Calculated properties

When rock-salt magnesium selenide(110) (Fm-3m, cubic) (7.8 Å film) is calculated with GGA-PBEsol, the theoretical smallest direct gap is 1.186 eV. When bulk MgSe (zinc blende, F-43m) is measured, the band gap is 4.05 eV (300 K). When a neutral Y vacancy in YInO3 (R32) (30-atom cell, from the pure elements) is calculated with TPSS (remark: doubtful: it includes the strain energy of another functional's geometry), the formation energy is 13.37 eV. When a sheet of orthorhombic GaTeCl (Pnnm, orthorhombic) (2 layers) is calculated with r²SCAN+D3(BJ), the electron affinity is 4.19 eV. We ran r²SCAN+D3(BJ) on a substitutional N impurity at the S site (next to 1 Mo and 2 W) in orthorhombic ordered W0.5Mo0.5S2 (Pmma, orthorhombic) (1 in 16) and found that its theoretical gap between filled and empty levels is 0.000 eV. We ran GGA-PBE on a substitutional Sn impurity at the Sb site in trigonal CaMn2Sb2 (P-3m1, trigonal) (1 in 12) and found that its lattice constant a is 4.439 Å, its lattice constant c is 7.514 Å, its mean distance from the doped site to its 4 nearest neighbours is 2.710 Å and its change in volume per atom is -0.128 %. We ran HSE on a sheet of MgGeTi2O6 and found that its theoretical band gap is 3.74 eV. When a sheet of hexagonal niobium(IV) selenide (P63/mmc, hexagonal) (4 layers) is calculated with r²SCAN+D3(BJ)-ATM, the density of states within about 0.2 eV of the Fermi level is 0.885 states/eV per atom. We ran HSE06@PBE on Na3As-type trisodium antimonide(0001) (9.5 Å film) and found that its electron affinity is 2.04 eV. In the lab, Na3Sb (P63/mmc) shows an electron affinity of 2.1 eV.